First-principles data

[r²SCAN] Ru substituting for Ni at the Σ5 (310)[001] symmetric tilt grain boundary in fluorite NiSi2, solute on the Ni site 1.9 Å away from the interface plane, boundary area of 0.92 nm² per solute atom (remark: not checked against measurements): solute segregation energy, referenced to a substitutional site in bulk NiSi2 (negative values favour segregation) = 0.06 eV